Calculated properties

zinc-blende CdTe, fluorine incorporated on the tellurium sublattice, total magnetic moment 1 μB for q = 0 and 0 μB for q = -1 by HISS (remark: one charge is never the lowest (negative U); it has rearranged away from the named sites; one vibration describes it poorly; from an extrapolated curve; such barriers missed their lab check, and real ones can be far lower) -> classical hole-capture energy barrier from the crossing of the configuration-coordinate curves, initial charge -1 0.35 eV
monoclinic HfO2 (P21/c), Lu on Hf's site next to Lu on Hf's site, net spin 1 μB at charge +1 and 0 μB at charge 0 by HISS (remark: the host also self-traps holes; from an extrapolated curve; such barriers missed their lab check, and real ones can be far lower) -> classical hole-capture energy barrier from the crossing of the configuration-coordinate curves, initial charge 0 0.03 eV, hole capture barrier from Marcus theory (initial charge state 0) 0.03 eV
diamond cubic Si (#227), selenium at a substitutional site paired with gold at a substitutional site, total magnetic moment 2 μB for q = +1 and 1 μB for q = 0 by HSE (remark: the spin is unsure; from an extrapolated curve; such barriers missed their lab check, and real ones can be far lower) -> classical activation energy for electron capture at charge +1, from the CC diagram 0.42 eV, classical hole-capture energy barrier from the crossing of the configuration-coordinate curves, initial charge 0 0.19 eV
alpha-Al2O3 (R-3c), As on Al's site, net spin 0 μB at charge +2 and 1 μB at charge +1 by DD-r²SCAN (remark: one charge is never the lowest (negative U); from an extrapolated curve; such barriers missed their lab check, and real ones can be far lower) -> classical activation energy for electron capture at charge +2, from the CC diagram 0.89 eV